We ran r²SCAN on Fr2RaNb2O7 (C2/m, monoclinic) and found that its mean electron mass is 1.10 m_e.
We ran r²SCAN on Ti3Zn2Al (P4/mmm, tetragonal) and found that its mean Bader basin volume (Ti) is 12.4 Å³, its mean Bader basin volume (Zn) is 18.5 Å³ and its mean Bader basin volume (Al) is 19.6 Å³.
We ran r²SCAN on Ba3Sb2(PO4)4 (C2/c, monoclinic) and found that its mean Bader basin volume (Ba) is 24.2 Å³, its mean Bader basin volume (Sb) is 19.2 Å³, its mean Bader basin volume (P) is 2.8 Å³ and its mean Bader basin volume (O) is 15.7 Å³.
When Mn12Ge4N3 (P4/m) is calculated with r²SCAN, the resistivity times mean free path along worst axis is 35.3 ×10⁻¹⁶ Ω m².
We ran r2SCAN+rVV10 on Cd2ZrF8·6H2O (C2/c) and found that its bulk modulus is 50 GPa.
We ran r²SCAN on Ca3Pu2ZrN6 (C2/m) and found that its volume is 14.5 Å³/atom.
We ran r²SCAN on In2SnO5 (Pnma, orthorhombic) and found that its mean electron mass is 0.20 m_e.
We ran r2SCAN+rVV10 on Tl2Mn2VTe6 (C2/m, monoclinic) and found that its sizes of spin moments (with spin-orbit coupling, Mn) is 3.94 μB, its sizes of spin moments (with spin-orbit coupling, V) is 2.21 μB, its sizes of spin moments (with spin-orbit coupling, Te) is 0.15 μB and its net spin moment (with spin-orbit coupling) is 9.43 μB per formula unit.